DFT results

| crystal | symmetry | theory | result |
|---|---|---|---|
| WRuNi2 | P4/mmm | PET-OMat-S (machine-learned potential) | arithmetic mean of the Voigt and Reuss shear moduli 108.2 GPa; Young's modulus (Voigt–Reuss–Hill average) 283.4 GPa; relative energy vs. the I-4m2 polymorph 6.48 meV/atom; Hill-averaged Poisson ratio 0.309; longitudinal sound velocity vl (polycrystalline) 5.477 km/s; polycrystalline transverse sound velocity 2.878 km/s |
| BaCaMg | I4mm | PET-OMAD-S (machine-learned potential) | arithmetic mean of the Voigt and Reuss shear moduli 9.76 GPa; Young's modulus (Voigt–Reuss–Hill average) 24.33 GPa; C11 24.27 GPa; C12 9.19 GPa; C13 13.39 GPa; C33 23.74 GPa |
| MgCuAl | Cmcm | EAM (force field) | arithmetic mean of the Voigt and Reuss shear moduli 19.73 GPa; Young's modulus (Voigt–Reuss–Hill average) 54.32 GPa; Hill-averaged Poisson ratio 0.377; longitudinal sound velocity vl (polycrystalline) 5.227 km/s; polycrystalline transverse sound velocity 2.325 km/s; θD from the mean sound velocity 301.3 K |
| AgAl7 | P4/mmm | EAM (force field) | arithmetic mean of the Voigt and Reuss shear moduli 26.32 GPa; Young's modulus (Voigt–Reuss–Hill average) 71.69 GPa; C11 114.1 GPa; C12 72.00 GPa; C13 72.56 GPa; C33 116.2 GPa |
| MgHg5Se4Te2 | P31m | DFT-PBEsol | arithmetic mean of the Voigt and Reuss shear moduli 13.11 GPa; Young's modulus (Voigt–Reuss–Hill average) 35.92 GPa; C11 63.94 GPa; C12 40.24 GPa; C13 32.54 GPa; C33 76.73 GPa |
| Ti2GeO6 | P-31m | rigid-ion Morse (force field) | arithmetic mean of the Voigt and Reuss shear moduli 125.6 GPa; Young's modulus (Voigt–Reuss–Hill average) 320.6 GPa; C11 423.4 GPa; C12 177.2 GPa; C13 142.3 GPa; C33 387.9 GPa |
| Ba2AuN | R3m | DFT-PBEsol | arithmetic mean of the Voigt and Reuss shear moduli 16.69 GPa; Young's modulus (Voigt–Reuss–Hill average) 44.18 GPa; C11 55.11 GPa; C12 33.92 GPa; C13 29.69 GPa |
| Li2CdSnTe2Se2 | Fmm2 | MACE-MPA-0 (machine-learned potential) | arithmetic mean of the Voigt and Reuss shear moduli 11.51 GPa; Young's modulus (Voigt–Reuss–Hill average) 30.08 GPa; highest Gamma-point phonon wavenumber of the calculated cell 332.5 cm-1; enthalpy of mixing ΔH_mix from the I-42m end members Li2CdSnTe4 and Li2CdSnSe4 4.833 meV/atom; Hill-averaged Poisson ratio 0.306; longitudinal sound velocity vl (polycrystalline) 3.017 km/s |
| ordered In0.4Ga0.6P0.8As0.2 | R3m | GFN1-xTB (tight binding) | arithmetic mean of the Voigt and Reuss shear moduli 28.74 GPa; Young's modulus (Voigt–Reuss–Hill average) 75.51 GPa; C11 106.1 GPa; C12 47.11 GPa; C13 42.88 GPa; C33 132.4 GPa |
| Ba4Sr2ZrO8 | I4/mmm | SevenNet-0 (machine-learned potential) | arithmetic mean of the Voigt and Reuss shear moduli 37.30 GPa; Young's modulus (Voigt–Reuss–Hill average) 96.33 GPa; highest Gamma-point phonon wavenumber of the calculated cell 528.3 cm-1; enthalpy of mixing ΔH_mix from the Fm-3m end members Sr6ZrO8 and Ba6ZrO8 33.93 meV/atom; Hill-averaged Poisson ratio 0.291; longitudinal sound velocity vl (polycrystalline) 4.958 km/s |
| MgNi3Ag2 | P-3m1 | PET-OMat-S (machine-learned potential) | arithmetic mean of the Voigt and Reuss shear moduli 29.04 GPa; Young's modulus (Voigt–Reuss–Hill average) 80.65 GPa; C11 208.4 GPa; C12 91.61 GPa; C13 61.94 GPa; C33 240.4 GPa |
| ordered Hg0.75Zn0.25Te | Pm | Stillinger-Weber (force field) | arithmetic mean of the Voigt and Reuss shear moduli 15.77 GPa; Young's modulus (Voigt–Reuss–Hill average) 42.37 GPa; highest Gamma-point phonon wavenumber of the calculated cell 254.8 cm-1; Hill-averaged Poisson ratio 0.343; longitudinal sound velocity vl (polycrystalline) 2.951 km/s; polycrystalline transverse sound velocity 1.443 km/s |
| K2SF6 | Fm-3m | PET-MAD-S 1.6 (machine-learned potential) | arithmetic mean of the Voigt and Reuss shear moduli 11.70 GPa; Young's modulus (Voigt–Reuss–Hill average) 30.01 GPa; C11 36.74 GPa; C12 16.14 GPa; C44 12.74 GPa; Hill-averaged Poisson ratio 0.283 |
| Ca3Cd2Se4Te | Cm | SevenNet-l3i5 (machine-learned potential) | arithmetic mean of the Voigt and Reuss shear moduli 17.75 GPa; Young's modulus (Voigt–Reuss–Hill average) 46.23 GPa; highest Gamma-point phonon wavenumber of the calculated cell 183.4 cm-1; Hill-averaged Poisson ratio 0.303; longitudinal sound velocity vl (polycrystalline) 3.585 km/s; polycrystalline transverse sound velocity 1.907 km/s |
| ordered NbW0.5Mo0.5 | F-43m | PET-OMAD-S (machine-learned potential) | arithmetic mean of the Voigt and Reuss shear moduli 63.48 GPa; Young's modulus (Voigt–Reuss–Hill average) 173.0 GPa; C11 319.5 GPa; C12 154.9 GPa; C44 53.30 GPa; Hill-averaged Poisson ratio 0.362 |
| K2CdF6 | Fm-3m | DFT (LDA) | arithmetic mean of the Voigt and Reuss shear moduli 8.37 GPa; Young's modulus (Voigt–Reuss–Hill average) 23.53 GPa; C11 50.18 GPa; C12 36.77 GPa; C44 9.72 GPa; Hill-averaged Poisson ratio 0.405 |
| Sn3As2SeS5 | P1 | PET-OMat-S (machine-learned potential) | arithmetic mean of the Voigt and Reuss shear moduli 12.79 GPa; Young's modulus (Voigt–Reuss–Hill average) 33.87 GPa; highest Gamma-point phonon wavenumber of the calculated cell 346.1 cm-1; enthalpy of mixing ΔH_mix from the P-3 end members Sn3As2S6 and Sn3As2Se6 1.360 meV/atom; Hill-averaged Poisson ratio 0.324; longitudinal sound velocity vl (polycrystalline) 3.405 km/s |
| ordered CdSn0.5Si0.5P2 | I-42m | DFT-PBEsol | arithmetic mean of the Voigt and Reuss shear moduli 32.81 GPa; Young's modulus (Voigt–Reuss–Hill average) 85.59 GPa; C11 97.14 GPa; C12 59.28 GPa; C13 58.44 GPa |
| ZrGe2O6 | P-31m | rigid-ion Morse (force field) | arithmetic mean of the Voigt and Reuss shear moduli 150.5 GPa; Young's modulus (Voigt–Reuss–Hill average) 379.8 GPa; C11 485.9 GPa; C12 173.4 GPa; C13 175.7 GPa; C33 385.2 GPa |
| Al5P3NSb | R3m | SevenNet-0 (machine-learned potential) | arithmetic mean of the Voigt and Reuss shear moduli 23.91 GPa; Young's modulus (Voigt–Reuss–Hill average) 65.46 GPa; C11 105.6 GPa; C12 65.92 GPa; C13 65.24 GPa; C33 158.0 GPa |
| Ti2Pd2Au2InAl | P-4m2 | PET-OMat-S (machine-learned potential) | arithmetic mean of the Voigt and Reuss shear moduli 31.37 GPa; Young's modulus (Voigt–Reuss–Hill average) 87.27 GPa; C11 197.2 GPa; C12 76.02 GPa; C13 126.5 GPa; C33 147.3 GPa |
| CsCuCdTe2 | Cmme | PET-OMat-S (machine-learned potential) | arithmetic mean of the Voigt and Reuss shear moduli 5.73 GPa; Young's modulus (Voigt–Reuss–Hill average) 15.03 GPa; Hill-averaged Poisson ratio 0.312; longitudinal sound velocity vl (polycrystalline) 2.040 km/s; polycrystalline transverse sound velocity 1.066 km/s; θD from the mean sound velocity 106.4 K |
| Mo2Co3Pt | P-6m2 | EAM (force field) | arithmetic mean of the Voigt and Reuss shear moduli 29.42 GPa; Young's modulus (Voigt–Reuss–Hill average) 83.06 GPa; C11 208.1 GPa; C12 181.3 GPa; C13 102.0 GPa; C33 231.8 GPa |
| Cs3TaO8 | I-42m | PET-OMAD-S (machine-learned potential) | arithmetic mean of the Voigt and Reuss shear moduli 11.05 GPa; Young's modulus (Voigt–Reuss–Hill average) 29.54 GPa; C11 64.57 GPa; C12 22.31 GPa; C13 16.99 GPa; C33 38.70 GPa |
| scheelite-type RbTcO4 | - | PET-OMAD-S (machine-learned potential) | arithmetic mean of the Voigt and Reuss shear moduli 8.36 GPa; Young's modulus (Voigt–Reuss–Hill average) 21.95 GPa; C11 29.44 GPa; C12 16.52 GPa; C13 14.30 GPa; C33 26.95 GPa |
| Ta5Cu | Cmmm | MACE-MPA-0 (machine-learned potential) | arithmetic mean of the Voigt and Reuss shear moduli 41.33 GPa; Young's modulus (Voigt–Reuss–Hill average) 115.6 GPa; Hill-averaged Poisson ratio 0.398; longitudinal sound velocity vl (polycrystalline) 3.965 km/s; polycrystalline transverse sound velocity 1.630 km/s; θD from the mean sound velocity 212.7 K |
| CaScPt2Al | I-4m2 | PET-OMAD-S (machine-learned potential) | arithmetic mean of the Voigt and Reuss shear moduli 25.09 GPa; Young's modulus (Voigt–Reuss–Hill average) 69.43 GPa; C11 111.0 GPa; C12 90.53 GPa; C13 82.90 GPa; C33 176.4 GPa |
| YInO3 | R3c | HSEsol | arithmetic mean of the Voigt and Reuss shear moduli 65.09 GPa; Young's modulus (Voigt–Reuss–Hill average) 172.7 GPa; highest Gamma-point phonon wavenumber of the calculated cell 618.1 cm-1; enthalpy of mixing ΔH_mix from the R-3c end members In2O3 and Y2O3 8.845 meV/atom; Hill-averaged Poisson ratio 0.327; longitudinal sound velocity vl (polycrystalline) 6.319 km/s |
| ordered GaP0.2As0.8 | I-4 | GFN1-xTB (tight binding) | arithmetic mean of the Voigt and Reuss shear moduli 30.33 GPa; Young's modulus (Voigt–Reuss–Hill average) 77.62 GPa; C11 93.48 GPa; C12 38.50 GPa; C13 44.44 GPa; C33 86.91 GPa |
| CaPdO3 | R-3 | PET-OMat-S (machine-learned potential) | arithmetic mean of the Voigt and Reuss shear moduli 52.52 GPa; Young's modulus (Voigt–Reuss–Hill average) 138.4 GPa; C11 204.9 GPa; C12 125.6 GPa; C13 80.72 GPa; C33 172.1 GPa |
| AlInGaBSb4 | Pm | PET-MAD-S 1.6 (machine-learned potential) | arithmetic mean of the Voigt and Reuss shear moduli 32.27 GPa; Young's modulus (Voigt–Reuss–Hill average) 81.06 GPa; highest Gamma-point phonon wavenumber of the calculated cell 501.1 cm-1; Hill-averaged Poisson ratio 0.256; empirically estimated Vickers hardness 4.873 GPa; longitudinal sound velocity vl (polycrystalline) 4.271 km/s |
| W4Ag | I4/m | PET-OMAD-S (machine-learned potential) | arithmetic mean of the Voigt and Reuss shear moduli 80.63 GPa; Young's modulus (Voigt–Reuss–Hill average) 218.8 GPa; C11 342.2 GPa; C12 177.7 GPa; C13 224.4 GPa; C33 374.6 GPa |